First-principles data

diamond cubic Si (No. 227), substitutional Au dopant paired with a H interstitial, charge +1, spin 1/2, about C1 symmetry, nucleus: Si with 4 Si at 2.36 to 2.37 Å, 3.8 Å from the atom with the most spin by DD-PBE0 on HSE06 geometries => Voronoi spin population of the atom 0.026 electrons
4H-SiC, O atom occupying a C lattice site paired with an O interstitial, 4H polytype, charge +1, spin 1/2, on the hexagonal site of C, about Cs symmetry, nucleus: Si with 4 C at 1.86 to 1.89 Å, 2.97 Å from the atom with the most spin, mean of 2 alike by DD-PBE0 on HSE06 geometries (remark: this charge is never the stable one) => Voronoi spin population of the atom 0.017 electrons
ferroelectric orthorhombic HfO<sub>2</sub>, Hf vacancy, charge -1, spin 1/2, about C1 symmetry, nucleus: Hf with 7 O at 2.02 to 2.40 Å, 2.4 Å from the atom with the most spin by DD-PBE0 on HSE06 geometries (remark: the state is in doubt; the electron may be partly the host's own) => Voronoi spin population of the atom 0.001 electrons